amorphous InGaZnO₄ with a low mass density of 5.24 g cm⁻³, Ga atom (bonded to 4 O at 1.85 to 1.88 Å), pristine structure from quench run 1 / LAK on r2SCAN geometries (remark: such values missed their lab check; a learned potential made the glass) / nuclear quadrupole coupling constant C_Q of ⁷¹Ga: 4.7 MHz
am-Ga₂O₃, Ga atom (bonded to 4 O; 3.45 Å from the defect) at an O vacancy holding one H (charge -1; as H on metal; the missing O was bonded to 3 Ga; nearest metals Ga at 1.5 Å, Ga at 1.7 Å, Ga at 2.2 Å, Ga at 2.9 Å and Ga at 3.4 Å) / LAK on r2SCAN geometries (remark: such values missed their lab check; a learned potential made the glass; metals trap two of the electrons, and in HSE06 such forms are almost never as stable as charge +1; includes a lasting rearrangement of the glass) / nuclear quadrupole coupling constant C_Q of ⁷¹Ga: -22.6 MHz